Calculated properties

- Al₂O₃ covered by largely disordered BeW, with 7 interfacial O atoms per nm²: r2SCAN with HSE06 band edges (remark: a learned potential made the glass; doubtful) p-type Schottky barrier 3.662 eV